DFT results

With DFT (LDA), we obtain for the (11-20) face of PbCdSeTe (R3m, no. 160) (6.4 Å thin film) an electron affinity of 3.6 eV.